First-principles data

CCH2OH* + O* -> CCHOH* + OH* on Ru (0001) | harmonic transition-state theory on optB88-vdW//rev-vdW-DF2 (remark: the same calculation in rev-vdW-DF2 missed its lab check on barriers) | log₁₀(k1/s⁻¹), forward step, per site with θ = 1 for each adsorbed reactant, T = 200 °C -0.4 | log₁₀(k1/s⁻¹), forward step, per site with θ = 1 for each adsorbed reactant, T = 300 °C 2.0 | log₁₀(k1/s⁻¹), forward step, per site with θ = 1 for each adsorbed reactant, T = 400 °C 3.7 | lg(k_rev/s⁻¹) at 300 °C, site-normalised, unit coverages 3.9
reaction Mo(CH2CHCH2)Cp(CO)2* + O* → Mo(cyclo[CCHCHCHCH])(CH2CHCH2)(CO)2* + OH* on Mo(321) | harmonic transition-state theory on r²SCAN+rVV10//rev-vdW-DF2 (remark: the same calculation in rev-vdW-DF2 missed its lab check on barriers; the barrier may be far too high, as the path may not begin at the reactant's lowest pose) | log₁₀(k1/s⁻¹), forward step, per site with θ = 1 for each adsorbed reactant, T = 200 °C -21.1 | log₁₀(k1/s⁻¹), forward step, per site with θ = 1 for each adsorbed reactant, T = 300 °C -15.0 | log₁₀(k1/s⁻¹), forward step, per site with θ = 1 for each adsorbed reactant, T = 400 °C -10.8 | lg(k_rev/s⁻¹) at 300 °C, site-normalised, unit coverages -18.6